HfO2 in Pca21, W on Hf's site, charge -3, spin 1/2, about C1 symmetry, nucleus: Hf with 7 O at 2.03 to 2.28 Å, 3.04 Å from the atom with the most spin by HSE06 (remark: hardly checked against measurements for such a metal; the electron may be partly the host's own; the isotropic part lacks core polarization) -> principal ¹⁷⁷Hf hyperfine value (smallest in size) -9.75 MHz, principal ¹⁷⁷Hf hyperfine value (middle in size) -12.2 MHz, principal ¹⁷⁷Hf hyperfine value (largest in size) -12.5 MHz
ordered Hf0.5Zr0.5O2 in Pc, no. 7, Al–Si complex (Al(Zr)–Si(Hf)), polar orthorhombic phase, Hf and Zr in alternate (001) planes, charge 0, spin 1/2, about C1 symmetry, nucleus: Hf with 7 O at 2.00 to 2.74 Å, 2.74 Å from the atom with the most spin by HSE06 (remark: a lower, rearranged state exists; the isotropic part lacks core polarization) -> principal ¹⁷⁷Hf hyperfine value (smallest in size) -4.58 MHz, principal ¹⁷⁷Hf hyperfine value (middle in size) -4.99 MHz, principal ¹⁷⁷Hf hyperfine value (largest in size) -5.14 MHz
HfSiO4 in I41/amd, Sn on Hf's site, charge -1, spin 1/2, about D2d symmetry, nucleus: Hf with 8 O at 2.08 to 2.27 Å, 6.59 Å from the atom with the most spin, mean of 4 alike by HSE06 (remark: this charge is never the stable one; the isotropic part lacks core polarization) -> principal ¹⁷⁷Hf hyperfine value (smallest in size) 2.70 MHz, principal ¹⁷⁷Hf hyperfine value (middle in size) 2.77 MHz, principal ¹⁷⁷Hf hyperfine value (largest in size) 3.22 MHz